crystal, symmetry, system, theory, "Q_Bader(Na), q = 0 [e]", "Q_Bader(Na), q = -1 [e]", "Q_Bader(Na), q = -2 [e]"
GaAlSb2, P-4m2, "Na on Al's site, an ordered alloy", r2SCAN+rVV10, 0.78, 0.76, 0.76